Crystal & Space group & Case & Theory & Remark & Result \\
\hline
(010)-oriented Ni3AgSn3 surface & Cm & 10.2 Å film & HSE & - & density of states N(E) averaged over approximately E_F ± 0.2 eV 0.426 states/eV per atom \\
(10-10)-oriented Ca2Cu3 surface & P-3m1 & 10.6 Å film & GGA-PBEsol & doubtful & density of states N(E) averaged over approximately E_F ± 0.2 eV 0.625 states/eV per atom \\
(010)-oriented Ca2Zn3Al surface & Cm & 6.7 Å film & SOGGA & - & density of states N(E) averaged over approximately E_F ± 0.2 eV 0.677 states/eV per atom \\
(010)-oriented MoPt5 surface & Cmmm & 11.8 Å film & r²SCAN & - & density of states N(E) averaged over approximately E_F ± 0.2 eV 1.213 states/eV per atom \\
(0001)-oriented Co surface & P6/mmm & 8.0 Å film & GGA-PBEsol & - & density of states N(E) averaged over approximately E_F ± 0.2 eV 1.074 states/eV per atom; spin polarisation near the Fermi level -62.62 %; highest spin moment of any atom 1.990 μB \\
(11-20)-oriented LaZnSi surface & P-6m2 & 10.4 Å film & GGA-PBEsol & - & density of states N(E) averaged over approximately E_F ± 0.2 eV 0.799 states/eV per atom \\
Zn2In3 & - & (100) surface slab, about 11 Å thick, with Al for the outermost In & EV93 & doubtful & density of states N(E) averaged over approximately E_F ± 0.2 eV 0.472 states/eV per atom \\
(100)-oriented La4Pd2Ag5 surface & P2/m & 22.1 Å film & r2SCAN+SOC & - & density of states N(E) averaged over approximately E_F ± 0.2 eV 0.703 states/eV per atom \\